## clean monoclinic HfO2(-111) slab, F atom (bonded to C, and to Hf of the surface) of intact adsorbed CF4, areal coverage of 0.76 per square nanometer
HSE06 ΔSCF on r2SCAN+rVV10 geometries results
remark: its lab check passed, but had no case like this
F 1s binding energy (referenced to the vacuum level of the adsorbate-free surface, calibrated to one measured line): 694.88 eV

## IrOBr⁻ formation by gas-phase elimination of atomic Br from IrOBr2⁻
ωB97M-V//ωB97X-D3(BJ) results
remark: not checked against measurements; includes a large, rough spin-orbit shift; a ground state's spin is unsure
0 K dissociation energy: 2.73 eV

## diamond cubic Si (Fd-3m), Mg on Si's site, charge 0, spin 1, about C3v symmetry, nucleus: Si with 4 Si at 2.32 to 2.36 Å, 2.32 Å from the atom with the most spin, mean of 3 alike
PBEsol on HSE06 geometries results
remark: the isotropic part lacks core polarization
isotropic hyperfine constant a(²⁹Si): 1.66 MHz
silicon-29 dipolar hyperfine coupling constant (A∥ − A_iso)/2: -0.81 MHz

## surface reaction C2H2* + O* ⟶ CHC* + OH* on the Ir(111) slab
RPBE//rev-vdW-DF2 results
activation energy relative to the separately adsorbed reactants: 1.74 eV

## the reaction CH3N(C)CH2CHNC* → CH3N(C)CH2CH* + CN* on Al/Co-terminated CoAl(110)
RPBE//rev-vdW-DF2 results
activation energy from the adsorbed reactant: 1.03 eV

## wurtzite ZnO, (0001) film at -1% biaxial strain, single domain
GGA-PBEsol results
remark: not checked against measurements; may be wrong, to judge by measurements
substrate-clamped piezoelectric constant d33,f in the out-of-plane direction: 4.79 pm/V

## polar orthorhombic (Pca21) ZrO2 with Pb on 9.38% of the cation sites and compensating vacancies on 4.69% of the O sites, stress-free, one quasi-random Zr29Pb3O61 cell
r²SCAN results
remark: not checked against measurements
lattice constant a: 5.338 Å
b-axis length: 5.070 Å
c: 5.164 Å

## clean TiN (100) facet, reaction [C5H7O2]* + MoOCl4 → Cl* + [C5H7O2]MoOCl3* at a full inhibitor layer of acetylacetone (enol) (bound by Hacac → C5H7O2* + ½ H2; 3.4 per nm²), in-plane cell area 1.78 nm²
rev-vdW-DF2//r2SCAN+rVV10 results
remark: not checked against measurements; the top may be a constrained point on the way into the layer
transition-state energy referenced to the reactants at infinite separation: 0.18 eV